Calculated properties

TiCo2Ni (P4/mmm) was studied in MACE-MPA-0 (machine-learned potential), where its isotropic shear modulus μ (Hill approximation) equals 114.8 GPa, its isotropic Young's modulus in the Voigt–Reuss–Hill (VRH) scheme equals 292.2 GPa, its elastic tensor component C11 equals 324.7 GPa, its elastic tensor component C12 equals 151.7 GPa, its elastic tensor component C13 equals 169.6 GPa and its elastic tensor component C33 equals 301.3 GPa.
KPN2 (No. 227) was studied in PET-OMat-S (machine-learned potential), where its isotropic shear modulus μ (Hill approximation) equals 100.9 GPa, its isotropic Young's modulus in the Voigt–Reuss–Hill (VRH) scheme equals 252.1 GPa, its elastic tensor component C11 equals 241.9 GPa, its elastic tensor component C12 equals 130.7 GPa, its elastic tensor component C44 equals 150.3 GPa and its Poisson's ratio from the Hill-averaged bulk and shear moduli equals 0.249.